{"compound": "tungsten sulfoselenide", "space_group": "Pnma", "method": "DFT (r2SCAN)", "density [g/cm³]": 7.92, "energy above competing phases [meV/atom]": 0, "cohesive energy [eV/atom]": 5.24}